Computed values

formula	space group	method	N(E_F) [per eV per atom]
BiPd₄Mg	C2/m, monoclinic	r2SCAN	0.44
AlGa₂PtCa	Imm2, orthorhombic	r2SCAN	0.36
SrCu2P4	I4/mmm	r2SCAN	0.25
PtRh₂La	R3̄m, rhombohedral	r2SCAN	0.48
HfZr2Ni2Pd2Sb4	Pm	r2SCAN	0.27
Au₂NiSr₆	R3̄, rhombohedral	r2SCAN	0.59
AlNi₄Si₃	R3, rhombohedral	r2SCAN	0.24
WNb₃Ta₂	Cmmm, orthorhombic	r2SCAN	1.16
ordered LaPd₂Ga₀.₅Al₀.₅	P3̄m1, trigonal	r2SCAN	0.50
In₅Ru₂La₄	P2/m, monoclinic	r2SCAN	0.67
PtZn2	Immm	r2SCAN	0.26
Pd4Au5Zn	P4/mmm	r2SCAN	0.43
Ru₃Ta₂Ti	P4/mmm, tetragonal	r2SCAN	0.81
NpTl₂KCl₈	P2/m, monoclinic	r2SCAN+rVV10	0.087
Pt₂LaAs₂	I4/mmm, tetragonal	r2SCAN	0.49
Rh₁₂Mg₂As₇	P6̄, hexagonal	r2SCAN	0.47